Computed values

- silicon-I, F in an interstitial position adjacent to Zn at a substitutional site, charge +1, C1 symmetry, local vibrational mode: the only one, mainly a stretch of Si-F: RPBE at r²SCAN's lattice harmonic frequency calculated in the 64-atom host supercell with one k-point 723 cm-1
- a-SiO₂ with 4.1 surface OH sites per nm², band of the bend of CH bonded to two C (the 4th highest in wavenumber of 6 such; 2 modes per cell) at the reacting site after the step O-H* + SiPh(OMe)3 → O-SiPh(OMe)2* + MeOH, 1.5 nm² cell: r²SCAN+rVV10 (remark: such values missed their lab check in r2SCAN+rVV10; one small patch, and a learned potential made the glass; the product may have lower forms) intensity-weighted ⟨ν̃_harm⟩ 1026 cm-1, harmonic wavenumber with deuterium substituted for hydrogen 845 cm-1